Simulation summary

mBEEF run on Hf4SbAs2P [P-6m2], Bi substituting for Sb, 1 in 4 finished: ΔE_sub = 0.74 eV
DFT (PBEsol) run on InAl₅As₅Sb [No. 6], Si-for-As substitution (Si(As)) (site 2 of 5), 1 of 20 replaced finished: ΔE_sub = 1.59 eV
BEEF-vdW run on BaGa3Al4 [P4/mmm], Ge substituting for Ga (8-fold site), 1 in 24 (remark: doubtful: it includes the strain energy of another functional's geometry) finished: ΔE_sub = 0.23 eV
DFT (PBEsol) run on stishovite (SiO₂) [No. 136], Cr-for-Si substitution (Cr(Si)), 1 of 16 replaced finished: ΔE_sub = 3.11 eV
HSE06 hybrid DFT run on Sn₄AsTe₇ [No. 164], S-for-Te substitution (S(Te)) (site 4 of 4), 1 of 21 replaced (remark: doubtful: it includes the strain energy of another functional's geometry) finished: ΔE_sub = 0.33 eV
HSE06 hybrid DFT run on Li₂HgSnTe₄ [No. 121], Cd-for-Hg substitution (Cd(Hg)), 1 of 4 replaced (remark: doubtful: it includes the strain energy of another functional's geometry) finished: ΔE_sub = -0.63 eV
DFT (PBEsol) run on AgHg2GaS4 [I-42m], Pb substituting for Ag, 1 in 4 finished: ΔE_sub = 0.58 eV
r2SCAN+rVV10 run on KRhTe₂ [No. 166], Pb-for-Rh substitution (Pb(Rh)), 1 of 7 replaced finished: ΔE_sub = 0.91 eV
N12 run on Ta7VC8 [P-1], B substituting for C (site 4 of 4), 1 in 16 (remark: doubtful: it includes the strain energy of another functional's geometry) finished: ΔE_sub = -0.28 eV
PET-OMAD-S (machine-learned potential) run on IrPtNi4Al6 [P1], Hg substituting for Al (site 4 of 6), 1 in 18 finished: ΔE_sub = 2.01 eV
DFT (PBEsol) run on MgZnSn₂As₄ [No. 82], Ga-for-Sn substitution (Ga(Sn)) (site 1 of 2), 1 of 10 replaced finished: ΔE_sub = 0.14 eV
DFT (PBEsol) run on NaTlO₂ [No. 194], Pb-for-Na substitution (Pb(Na)), 1 of 8 replaced (remark: doubtful) finished: ΔE_sub = 1.48 eV